Simulation summary

At the DFT (r2SCAN) level, Ac2InZn (Fm-3m) (remark: the magnetic order is undecided) shows a largest site-resolved magnetic moment of 0.08 Bohr magnetons, a magnetic polarization J of 0.04 T, an absolute spin polarisation at the Fermi level of 1 % and a ferromagnetic stabilization energy relative to the lowest competing magnetic order of 1 meV per magnetic atom.
At the DFT (r2SCAN) level, Hf5N3Tl2 (R-3m) shows a density of 14.09 g/cm³, a decomposition energy (negative if stable) of 50 meV/atom, an atomisation energy per atom of 6.20 eV atom⁻¹ and a Fermi-level density of states of 0.32 per eV per atom.
According to DFT (r2SCAN), Zr48Si15Bi (P1) has a cell volume per atom of 21 Å³ per atom.
At the DFT (r2SCAN) level, LaB3O6 (C2/c) shows a formation energy of -3.0 eV atom⁻¹.
At the an optimally tuned hybrid with spin-orbit coupling level, CaGeO3 wollastonite shows a computed E_gap of 7.0 eV.
At the DFT (r2SCAN) level, the (001) surface of NTiV2 (P4/nmm) shows a CO adsorption energy (r2SCAN) of -0.79 eV.
According to DFT (r2SCAN), TiMnGa2 (P4/mmm) has a largest site-resolved magnetic moment of 3.55 Bohr magnetons, a magnetic polarization J of 0.59 T, an absolute spin polarisation at the Fermi level of 15 % and a ferromagnetic stabilization energy relative to the lowest competing magnetic order of 46 meV per magnetic atom.
According to RPBE, the (110) surface of BaBi3Ca (Pnna) has a nitrogen adsorption energy calculated with the RPBE functional of 0.87 eV.
At the r2SCAN+rVV10 level, Cs2FHg (C2/m) shows a formation energy of -1.5 eV atom⁻¹.
According to hybrid DFT (HSE06), wurtzite AsGa (P63mc) has a computed E_gap of 1.4 eV. When AsGa (F-43m) is measured, the band gap is 1.43 eV (bulk).
According to DFT (r2SCAN), ordered Mg0.75Hg0.25S (P-43m) has a bulk modulus K of 59 GPa.
According to DFT (r2SCAN), V2RhC (P63/mmc) has a formation energy of -0.5 eV atom⁻¹.